compound	system	method	remark	result
the aqueous cleavage of the Si-O bond of SiH2(GeH3)-OH (a cluster model of SiGe) by F⁻	3 further explicit waters, etchant at 1 mol/L, associative path	PBE0-D3(BJ)/SMD//B3LYP-D4	this method missed its lab check; the change with temperature is unreliable; rough, as its top isn't a saddle	log10 of the Eyring rate constant per bond (s⁻¹) at 80 °C and 1 M etchant -0.7
hydrolysis of the Si–Cl bond in Si(SiH₃)₃–Cl (a cluster model of halogen-etched silicon) in aqueous solution	neat H₂O, direct path not via an adduct, 6 added explicit H₂O	PBE0-D3(BJ)/SMD//B3LYP-D4	this method missed its lab check; the change with temperature is unreliable	log₁₀(k_TST/s⁻¹) per bond (pure H₂O, 80 °C) 6.4; log₁₀(k_TST/s⁻¹) per bond (pure H₂O, 160 °C) 6.0
the aqueous oxidation of the Si-Si bond of SiF-Si at a corner of a ten-atom cage cut from silicon and capped with H, as on a (111) face (a cluster model of silicon) by H2O2 with HF	3 further explicit waters, etchant at 1 mol/L, its parts already together, multistep oxidation	PBE0-D3(BJ)/SMD//B3LYP-D4	this method missed its lab check; the change with temperature is unreliable	decadic logarithm of the Eyring–Polanyi rate per bond in s⁻¹ at 80 °C with the pre-formed etchant complex at 1 mol dm⁻³ 0.2
aqueous cleavage of the Ti-N bond of Ti(OOH)(OH)2-NHTi(OH)3 (a cluster model of titanium nitride in peroxide) by HF	3 extra explicit H2O, [etchant] = 1 M, incoming ligand coordinates to the metal first	PBE0-D3(BJ)/SMD//B3LYP-D4	this method missed its lab check; the change with temperature is unreliable; the metal has fewer neighbors than in many solids, so may react far more easily than its film; the metal may hold too few waters; ωB97M-V's barriers on metals are below measured ones; forms with a further bridge, which can be much lower, were left out	log10 of the Eyring rate constant per bond (s⁻¹) at 80 °C and 1 M etchant 9.2
GeH(GeH₃)₂-H + Br₂ reaction (Ge–H oxidation, aqueous, Ge cluster model)	3 additional explicit water molecules, 1 M etchant, single-step oxidation	PBE0-D3(BJ)/SMD//B3LYP-D4	this method missed its lab check; the change with temperature is unreliable; rough, as its top isn't a saddle; ωB97M-V's barriers for Ge and SiGe are far above those from measured etch rates	log10 of the Eyring rate constant per bond (s⁻¹) at 80 °C and 1 M etchant 6.8
aqueous Al(OH)F(H₂O)-OAl(OH)₂(H₂O) + HF reaction (Al–O cleavage, Al₂O₃ cluster model)	3 extra explicit H2O, [etchant] = 1 M, incoming ligand coordinates to the metal first	r2SCAN-D4/SMD//B3LYP-D4	this method missed its lab check; the change with temperature is unreliable; the metal has fewer neighbors than in many solids, so may react far more easily than its film; the metal may hold too few waters; ωB97M-V's barriers on metals are below measured ones; forms with a further bridge, which can be much lower, were left out	log10 of the Eyring rate constant per bond (s⁻¹) at 80 °C and 1 M etchant 5.9
aqueous oxidation of the Si-Sb bond of SiH2(OH)-SbH2 (a cluster model of antimony-doped silicon) by H2O2 with HCl	1 mol dm⁻³ preassociated etchant, 3 further water molecules treated explicitly, oxidation in more than one elementary step	r2SCAN-D4/SMD//B3LYP-D4	this method missed its lab check; the change with temperature is unreliable	decadic logarithm of the Eyring–Polanyi rate per bond in s⁻¹ at 80 °C with the pre-formed etchant complex at 1 mol dm⁻³ 3.2
Si–O bond-breaking reaction in the etching of SiO₂ by aqueous OH⁻ with N(CH₃)₄⁺, modeled by the Si(OSiH₃)₃-OSiH₃ cluster	extra explicit H2O: 3, etchant: 1 mol/L, preassociated, mechanism: associative	r2SCAN-D4/SMD//B3LYP-D4	this method missed its lab check; the change with temperature is unreliable	decadic logarithm of the Eyring–Polanyi rate per bond in s⁻¹ at 80 °C with the pre-formed etchant complex at 1 mol dm⁻³ 3.3
aqueous Ge(SiH₃)₃-OH + HF reaction (Ge–O cleavage, SiGe cluster model)	direct mechanism with no adduct intermediate, 3 additional explicit waters, etchant concentration 1 mol/L	r2SCAN-D4/SMD//B3LYP-D4	this method missed its lab check; the change with temperature is unreliable	log10 of the Eyring rate constant per bond (s⁻¹) at 80 °C and 1 M etchant 2.3
the aqueous cleavage of the Si-O bond of Si(OH)3-OSiH3 (a cluster model of SiO2) by H3PO4 with H3O⁺	3 further explicit waters, etchant at 1 mol/L, its parts already together, associative path	ωB97M-V/C-PCM//B3LYP-D4	this method missed its lab check; the change with temperature is unreliable; a lower path may exist	decadic logarithm of the Eyring–Polanyi rate per bond in s⁻¹ at 80 °C with the pre-formed etchant complex at 1 mol dm⁻³ -2.5; decadic logarithm of the Eyring–Polanyi rate per bond in s⁻¹ at 160 °C with the pre-formed etchant complex at 1 mol dm⁻³ -1.8
Ge-Ge bond cleavage in GeH(GeH₃)₂-GeH₃ (a cluster model of germanium) by NH₂O⁻ in aqueous solution	direct mechanism with no adduct intermediate, 3 additional explicit waters, etchant concentration 1 mol/L	ωB97M-V/C-PCM//B3LYP-D4	this method missed its lab check; the change with temperature is unreliable; ωB97M-V's barriers for Ge and SiGe are far above those from measured etch rates	log10 of the Eyring rate constant per bond (s⁻¹) at 80 °C and 1 M etchant -7.5
wet-etch step in which water, helped by H₃PO₄, breaks the Si-Si bond of SiH₂-Si on an edge of a ten-atom silicon cluster terminated by H (cluster model of the (100) Si face)	direct mechanism with no adduct intermediate, 3 additional explicit waters, etchant concentration 1 mol/L	LC-ωPBE-D3(BJ)/SMD//B3LYP-D4	this method missed its lab check; the change with temperature is unreliable	log10 of the Eyring rate constant per bond (s⁻¹) at 80 °C and 1 M etchant -9.5; log10 of the Eyring rate constant per bond (s⁻¹) at 160 °C and 1 M etchant -7.4